alpha-Pd3Nb, Pd-site Si (Si(Pd)) (site 1 of 2), 3.7% Si-doped by r2SCAN => electronic density of states near the Fermi level (within about 0.4 eV) 0.479 states/eV per atom
MgCd4S3Se2 (Cm), Hg substituting for Cd (site 4 of 4), 1 in 16 by HSE06 => computed largest gap near EF 2.004 eV, computed gap between the highest occupied and lowest unoccupied levels 2.004 eV
AlCoTa4 (P4/mcc), neutral O in an interstitial position (O(i)), supercell size: 24 atoms, reference: pure elements by PBEsol => energy of formation -2.65 eV
Al2B2P3Sb (R3m), (11-20) surface, 7.3 Å film by LDA (remark: doubtful: it includes the strain energy of another functional's geometry) => surface energy γ 1.03 J/m²
CuNaCsP (P21/m), P-site Se (Se(P)), 1 out of 8 by HSE06 => computed largest gap near EF 1.364 eV, computed gap between the highest occupied and lowest unoccupied levels 0.000 eV
RhNaRb2Cl6 (P-3m1) by PET-OMat-S (machine-learned potential) => softest optical mode frequency at q = 0 (negative if unstable) 22.93 cm-1
Bi2K2Rb3Cs (P3m1) by HSE06 => a-axis length 6.318 Å, length of lattice vector c 11.71 Å
Hg3Cd3S5Se (P1), neutral Cd monovacancy (V(Cd)) (site 3 of 3), supercell size: 36 atoms, reference: pure elements by r2SCAN => energy of formation 4.05 eV